Calculated properties

Q: What does r²SCAN give for Ba8 S15 Sn4 (No. 29)?
A: The E$_{form}$ is -1.72 eV per atom.